DFT results

Zn4Te3Se (P-43m) / PBEsol / density: 5.661 g/cm³ / mean distance to the nearest neighbour: 2.535 Å / lattice constant a: 5.964 Å / mean distance from Se to its 4 nearest neighbours: 2.487 Å / mean distance from Te to its 4 nearest neighbours: 2.616 Å